First-principles data

Al3CoCu (P3m1) by PBE => volume 14 A^3/atom
monoclinic barium bismuthate (C2/m) by PBEsol => minimum nearest-neighbour distance for Bi 2.141 Å
MoTe2 (molybdenum ditelluride), free-standing 2D crystal, strained +0.8% along both in-plane axes by WC => density of states within about 0.2 eV of the Fermi energy 0.209 states/eV per atom, E_strained − E_unstrained 1.698 meV per atom, mean in-plane stress (σxx + σyy)/2 (negative in compression) 0.934 N/m
ilmenite-type MnNiO3 (R-3), +3% axial strain in the [1-100] direction by r2SCAN (remark: not the ground state; doubtful) => electron effective mass 1.73 m0
NbO6Sr2Ti (P4/mmm) by LDA => bulk modulus K 203 GPa
Mg5Co9P7 (P-6), +2% uniaxial strain along [0001] by LDA => theoretical band-gap energy 0.0 eV
ordered Hg0.5Zn0.5Te (R3m), with the lattice vectors of CdZnTe2 by LDA => bulk modulus K 51 GPa
ordered Si0.5Ge2.5N4 (Pm) by PBEsol+D3(BJ) => electron effective mass 0.29 m0